* SiO2(101) (α-cristobalite, 4.9 single silanols/nm²), band of the bend of CH bonded to two C and Ru (the 2nd highest in wavenumber of 6 such; one mode per cell) at the reacting site before the step O-Ru(C5H5)(CO)2* + H2O → O-Ru(OH)(CO)2* + CpH (earlier: RuCpEt(CO)2 binds at O-H and loses Et as C2H6), 1.6 nm² cell: rev-vdW-DF2 (remark: such values missed their lab check in r2SCAN+rVV10) vibrational frequency in the harmonic approximation 1241 1/cm